First-principles data

rhombohedral GaZnAsS [R3m], temperature: 700 by r²SCAN+rVV10 → c-axis lattice thermal conductivity at 700 K from the Boltzmann transport equation with r2SCAN 7.90 W/mK